reaction RuCp2* + O* → Ru(Cp)* + cyclo[CH(O)CHCHCHCH]* on Ru(10-15) by harmonic transition-state theory on RPBE//rev-vdW-DF2 (remark: only an estimate, as no saddle converged) => log10 of the forward reaction rate per site in s⁻¹ at unit coverages and 200 °C -9.4, log10 of the forward reaction rate per site in s⁻¹ at unit coverages and 300 °C -5.7, log10 of the forward reaction rate per site in s⁻¹ at unit coverages and 400 °C -3.1, log10 of the reverse rate constant in s⁻¹ at 300 °C, per site at unit coverages -9.9